Simulation summary

When HfCp2Me2 adsorbed on bare W(110) (coverage 0.88 per nm², intact) is calculated with rev-vdW-DF2 (remark: partly dissociated, with a bond stretched by over 18%; at best metastable, as a reacted form is lower in r2SCAN+rVV10), the length of the shortest adsorbate-to-surface Hf-W bond is 2.74 Å.